Computed values

[strained cells' stresses (r²SCAN+rVV10)] Cs4SnTe4 [I-42m], temperature: 300, carriers: electrons, doping: 19: longitudinal elastic stiffness given to AMSET = 19 GPa